First-principles data

Q: What does r2SCAN with HSE06 band edges give for N_O in NaCaSiO4H (P2_1) (site at 0.29 0.69 0.29, multiplicity 2, Wyckoff letter a)?
A: The emission width at 300 K (electron capture at charge 0) is 0.97 eV.

Q: What does r2SCAN with HSE06 band edges give for As_Si in X1-LSO?
A: The emission width at 300 K (hole capture at charge -1) is 0.76 eV.

Task: estimate the r2SCAN with HSE06 band edges result for Lu on Ti's site in Lu2Ti4O11 (C2/c) (site 8f at 0.03 0.48 0.4) (remark: further charges may be stable).
Answer: emission width at 300 K (electron capture at charge 0) 0.69 eV

Q: What does r2SCAN with HSE06 band edges give for V_F in SrSF (Cmce)?
A: The emission width at 300 K (hole capture at charge -2) is 0.61 eV.

Q: What does r2SCAN with HSE06 band edges give for N_O in MoIn2O6 (P4_2/mnm) (Wyckoff position 8j (0.31, 0.31, 0.35))?
A: The emission width at 300 K (hole capture at charge -1) is 0.47 eV.

Task: estimate the r2SCAN with HSE06 band edges result for V_Co in CoSbS3 (Pnma) (remark: further charges may be stable).
Answer: emission width at 300 K (electron capture at charge 0) 0.30 eV

Q: What does r2SCAN with HSE06 band edges give for Ce_Ga in CuAu-ordered GaAs0.5P0.5 (P-4m2)?
A: The emission width at 300 K (electron capture at charge +1) is 0.24 eV.

Q: What does r2SCAN with HSE06 band edges give for interstitial F in alpha-CaAlF5 (C2/c)?
A: The emission width at 300 K (electron capture at charge 0) is 0.98 eV.